wurtzite AlN (P6₃mc, No. 186), nickel interstitial, defect charge +2, spin moment 2 μB, concentration 1·10²⁰ cm⁻³, neglecting scattering by free electrons and holes; r²SCAN + T-matrix and Boltzmann transport (remark: this method missed its lab check on dopants that give free carriers; the defect's scattering is probably a little low; leaves out scattering by the defect's spin or reorientation); lattice thermal conductivity perpendicular to the c axis at 300 K 158 W/(m K); κph(300 K) along c 146 W/(m K)
gaseous InH2Br, name: bromodihydridoindium; ωB97M-V//ωB97X-D3(BJ); Br 4p character of the orbital vacated on vertical ionization 85 %; H 1s character of the orbital vacated on vertical ionization 13 %; RMS radius of the vertically ionized orbital 1.7 Å
AlTiAu₂ (Fm3̄m, No. 225), at the r2SCAN equilibrium geometry; PBEsol + Boltzmann transport with a constant mean free path (remark: not checked against measurements; the lattice has imaginary phonons at 295 K in one or more functionals); transverse orbital magnetoresistance Δρ/ρ at Bλ = 100 T nm (averaged over three axes) 0.44 %; transverse orbital magnetoresistance Δρ/ρ at Bλ = 1000 T nm (averaged over three axes) 9.1 %; longitudinal orbital magnetoresistance Δρ/ρ at Bℓ = 100 T nm, averaged over three axes 0.34 %; longitudinal orbital magnetoresistance Δρ/ρ at Bℓ = 1000 T nm, averaged over three axes 6.3 %
the reaction SiCl(CH3)2* → SiClCH3* + CH3* on Co(0001); RPBE//rev-vdW-DF2; reaction barrier measured from the adsorbed reactant 0.76 eV